First-principles data

Calculations on trigonal Al1 As3 Ga2 [No. 156] with DFT-LDA (remark: doubtful: it includes the strain energy of another functional's geometry) yield an energy of formation of -0.38 eV/atom.
With DFT-LDA, we obtain for trigonal ordered K$_{2.5}$Na$_{0.5}$Sb [No. 156] an energy of formation of -0.44 eV/atom.
With DFT-LDA, we obtain for monoclinic Pb1 Sn1 Te4 Tl2 [No. 12] (remark: doubtful: it includes the strain energy of another functional's geometry) an energy of formation of -0.24 eV/atom.
Calculations on Ru4Cu3Al3 [C2/m] with GGA-PBEsol yield an energy of formation of -0.14 eV/atom.
Calculations on tetragonal B2 Co1 Fe1 [No. 119] with GGA-PBEsol yield an energy of formation of -0.45 eV/atom.
With SevenNet-0+D3(BJ) (machine-learned potential), we obtain for monoclinic ordered SnS$_{0.5}$Se$_{1.5}$ [No. 10] an energy of formation of -0.44 eV/atom.
With MACE-MPA-0 (machine-learned potential), we obtain for Pb3GeSn2 [Imm2] an energy of formation of 0.22 eV/atom.
With GGA-PBE, we obtain for monoclinic Li2 N8 Pd2 Pt1 S1 [No. 12] an energy of formation of 0.80 eV/atom.
With DFT-LDA, we obtain for orthorhombic Mo1 O8 Sn3 [No. 71] an energy of formation of -1.94 eV/atom.
Calculations on a 2D sheet of monoclinic Ge1 Se1 Sn1 Te1 [No. 6] (1L nanosheet) with rev-vdW-DF2 yield an energy of formation of -0.17 eV/atom.
With SevenNet-l3i5+D3(BJ) (machine-learned potential), we obtain for triclinic Mo3 S4 Se2 [No. 1] an energy of formation of -0.90 eV/atom.
With GGA-PBE, we obtain for Co3Ag [I4/mmm] an energy of formation of 0.35 eV/atom.
Calculations on BaSr2Zr2Nb2O12 [R3m] with GGA-PBE (remark: doubtful: it includes the strain energy of another functional's geometry) yield an energy of formation of -3.01 eV/atom.
Calculations on orthorhombic Ta1 W1 [No. 65] with GGA-PBEsol (remark: doubtful: it includes the strain energy of another functional's geometry) yield an energy of formation of -0.06 eV/atom.
Calculations on monoclinic Cr1 Mo1 N6 Ti4 [No. 12] with MACE-MPA-0 (machine-learned potential) yield an energy of formation of -1.30 eV/atom.
Calculations on HfTiN [Pmn21] with GGA-PBE yield an energy of formation of -1.25 eV/atom.
With GGA-PBEsol, we obtain for ScInAlN3 [Cm] an energy of formation of -1.06 eV/atom.
With optB88-vdW, we obtain for orthorhombic Cu1 Ge2 Ir1 [No. 58] (remark: doubtful: it includes the strain energy of another functional's geometry) an energy of formation of -0.13 eV/atom.
With GGA-PBE, we obtain for orthorhombic ordered Hf$_{0.75}$Ti$_{0.25}$Si$_{2}$ [No. 21] an energy of formation of -0.50 eV/atom.
With GGA-PBEsol, we obtain for Co2Ir7Ag2Cu [Pm] an energy of formation of 0.18 eV/atom.
With MACE-MPA-0 (machine-learned potential), we obtain for CrTiCN [P4/mmm] (remark: not the ground state) an energy of formation of -0.70 eV/atom.
Calculations on In3Al2GaN6 [Cm] with PET-OMat-S (machine-learned potential) yield an energy of formation of -0.50 eV/atom.
With r²SCAN, we obtain for CsRbSnCl6 [F-43m] (remark: doubtful: it includes the strain energy of another functional's geometry) an energy of formation of -1.78 eV/atom.
With PBE+D3(BJ), we obtain for a 2D sheet of rhombohedral Cd1 S3 Sn1 [No. 160] (1L nanosheet) an energy of formation of -0.38 eV/atom.